According to the study of a defect (r²SCAN, against HSE06's band edges), a Ga(i) center in fergusonite NbLuO4 has an energy of formation of the defect with the Fermi energy at the gap centre, in the growth limit that favours it of 1.09 eV and a midgap interstitial formation energy E_form relative to the elemental phase of 1.09 eV.

At the r²SCAN+rVV10 level, TlHP2O7 (space group P21/c) shows a bulk modulus K of 55 GPa.

At the DFT (r2SCAN) level, Ruddlesden-Popper Fe2Sr3O7 shows an elongation of the equilibrium crystal habit of 1, a Wulff shape flatness of 1.593, a surface area fraction of the dominant form on the equilibrium crystal shape of 44 %, a mean surface energy of the equilibrium morphology of 0.93 J/m^2, a ΔEf (5 nm particle) of -2.329 eV per atom and a Wulff shape sphericity Ψ of 0.85.

According to hybrid DFT (HSE06), MoSc3N4 (space group Pm-3m) has a calculated bandgap of 0.82 eV.

At the DFT (r2SCAN) level, the (0001) Nb6Mn3O11 surface (space group P-3m1) shows a surface formation energy of 1.20 J/m^2.

According to DFT (r2SCAN), the (11-20) TaGeSi surface (space group P3212) has a workfunction of 4.29 eV.

At the DFT (r2SCAN) level, a neutral V(Mg) center in B2 AgMg shows a total magnetic moment difference (cell with one vacancy minus perfect cell) of 0.00 μ_B.

At the revTPSS level, La2NiGa (space group P21/m) shows a formation energy of -0.40 eV per atom.

According to DFT (r2SCAN), Li2Ag6Al (space group P42/mnm) has a bulk modulus K of 81 GPa.

At the rev-vdW-DF2 level, InSrP (space group P4/nmm) shows a magnetization M of 0.00 μB/atom.

According to the study of adsorption in HSE06+D4 (starting from r²SCAN's structures), the (110) β1-AlCu3 surface has an E_ads(H) from HSE06+D4 of -0.22 eV.

According to r²SCANh, InSb has a formation energy of -0.29 eV per atom. In experiments on it, the formation enthalpy is -30.5 kJ/mol (298.15 K).

According to r²SCAN+rVV10, Bi8Se7 (space group P-3m1) has a formation energy of -0.34 eV per atom.

At the RPBE level, the (10-10) γ-MoC surface shows a RPBE-calculated hydrogen adsorption energy ΔE_H* of -1.27 eV.

At the r²SCAN+U level, a neutral O vacancy in Co3In2O8 (space group C2/m) (O-rich) shows a formation enthalpy of 2.26 eV.

According to DFT (r2SCAN), Mo4Zr16C19O (space group R3m) (no spin) has a crystal density of 6.94 g/cm3, a cohesive energy (E_coh) of 7.42 eV per atom and a Fermi-level density of states of 0.224 per eV per atom.